Computed values

amorphous Al2O3 with 7.2 OH/nm², reaction CH3S* + H* → MeSH at a full inhibitor layer of methanethiol (bound by MeSH + OH* → CH3S* + H2O; 4.5 per nm²), simulation cell cross-section 1.11 nm² | r2SCAN+rVV10 (remark: an unconfirmed saddle; one patch of a glass that a learned potential made; the slab has a lower form) | H–S separation at the saddle point for the bond that forms: 1.43 Å | dTS(O–H) of the bond cleaved in the reaction: 1.70 Å | dTS(S–Al) of the bond cleaved in the reaction: 2.39 Å | minimum possible magnitude of the transition state's imaginary frequency: 91 cm-1
bare Ru(0001), reaction C2H5S* → C2H4 + SH* at a full inhibitor layer of ethanethiol (bound by EtSH → C2H5S* + ½ H2; 6.3 per nm²), 1.57 nm² cell | r2SCAN+rVV10 (remark: the saddle covers only part of the step) | H–S separation at the saddle point for the bond that forms: 1.58 Å | dTS(S–C) of the bond cleaved in the reaction: 3.76 Å | dTS(C–H) of the bond cleaved in the reaction: 1.42 Å | minimum possible magnitude of the transition state's imaginary frequency: 935 cm-1
clean copper (111) surface, reaction C6H13S* + H2O → HexSH + OH* at a full inhibitor layer of hexanethiol (bound by HexSH → C6H13S* + ½ H2; 6.1 per nm²), simulation cell cross-section 1.48 nm² | r2SCAN+rVV10 | H–S separation at the saddle point for the bond that forms: 1.40 Å | dTS(O–H) of the bond cleaved in the reaction: 1.62 Å | S-Cu interatomic distance at the TS geometry (min. of 3 bonds broken in the reaction): 2.37 Å | longest of the 3 scissile S–Cu bond lengths in the TS geometry: 3.09 Å | minimum possible magnitude of the transition state's imaginary frequency: 139 cm-1 | zero-point energy correction to the transition-state energy relative to the separated reactants: 0.01 eV
clean cobalt (0001) surface, reaction C4H9S* + H2O → BuSH + OH* at a full inhibitor layer of butanethiol (bound by BuSH → C4H9S* + ½ H2; 6.1 per nm²), simulation cell cross-section 1.47 nm² | r2SCAN+rVV10 | H–S separation at the saddle point for the bond that forms: 1.48 Å | dTS(O–H) of the bond cleaved in the reaction: 1.37 Å | S-Co interatomic distance at the TS geometry (min. of 3 bonds broken in the reaction): 2.28 Å | longest of the 3 scissile S–Co bond lengths in the TS geometry: 2.86 Å | minimum possible magnitude of the transition state's imaginary frequency: 601 cm-1 | zero-point energy correction to the transition-state energy relative to the separated reactants: -0.03 eV